Calculated properties

formula, system, theory, remark, result
the 180° domain wall on (100) in polar orthorhombic (Pca21) ZrO2, "with the tetragonal pattern reversed and the polar layers in register, at +1% biaxial strain across the polar axis", HSE06 on r2SCAN+rVV10 geometries, not checked against measurements, "computed band gap E_g (of a single domain, on the supercell's k-mesh) 5.52 eV; computed band gap E_g (with the walls, on the supercell's k-mesh) 5.22 eV; valence band edge relative to the single-domain value 0.18 eV; conduction band edge energy referenced to the single-domain conduction band edge -0.12 eV"
Zn/Nb co-doped rocksalt GaN with 8.33% Zn and 4.17% Nb on the cation sites, "unstressed, disorder represented by a single Ga42Zn4Nb2N48 quasirandom cell", DFT (PBEsol), the same calculation in HSE06 missed its lab check, computed band gap E_g (counting any defect levels) 0.60 eV
"Zn/Hf co-doped zinc-blende AlN (25% Zn and 25% Hf, as fractions of cation sites)", "unstressed, disorder represented by a single Al24Zn12Hf12N48 quasirandom cell", DFT (PBEsol), the same calculation in HSE06 missed its lab check, computed band gap E_g (counting any defect levels) 1.36 eV
"AlN:Ca (layered hexagonal, planarity enforced, Ca = 18.8% of cations, compensating V_N = 6.25% of N sites)", "unstressed, disorder represented by a single Al39Ca9N45 quasirandom cell", DFT-LDA, the same calculation in HSE06 missed its lab check, computed band gap E_g (counting any defect levels) 0.71 eV